Calculated properties

Crystal; Symmetry; Theory; Result
Nb3WMo6; P21/m; r2SCAN meta-GGA; V/N 16.3 A^3/atom
C14H15ClO2; No. 4; r²SCAN+rVV10; "shear modulus 4.7 GPa; Young's modulus 12.2 GPa; Poisson's ratio ν 0.29; density 1.43 g/cm³; bulk modulus of elasticity 9.4 GPa; Ranganathan–Ostoja-Starzewski anisotropy index 0.53"
Fr2LiPuBr6; No. 225; r²SCAN+rVV10; "shortest Li–Br distance 2.72 Å; shortest Pu–Br distance 2.85 Å; shortest Fr–Br distance 3.94 Å"
Cs3As2Br6Cl3; P-3m1; r²SCAN+rVV10 shifted to the HSE06 gap; "theoretical offset of the absorption onset above the band gap 0.05 eV; energy at which direct absorption first reaches 10 per micrometre 3.13 eV; α_dir(589 nm) 0.00 per μm; η_max of an ideal 0.5 μm thick solar cell (direct transitions only) 7.4 %"